Formula; Space group; Theory; Remark; Formation enthalpy [eV atom⁻¹]
Cd3Zn2S4Te; R3m; PET-MAD-S 1.6 (machine-learned potential); -; -0.80
BaKSb; F-43m; PBEsol; -; -0.76
HfMg2O8SnZn2; C2/m; r2SCAN; -; -2.50
MgInAlTe4; I-4; SCAN; doubtful: it includes the strain energy of another functional's geometry; -0.61
InAlTe2; R-3m; r2SCAN; -; -0.35
YRuCu; Imma; r2SCAN; -; -0.30
Al4SbAs3; Pm-3m; OFR2; -; -0.14
B2Ga2Ta3; Immm; PET-OMAD-S (machine-learned potential); -; -0.27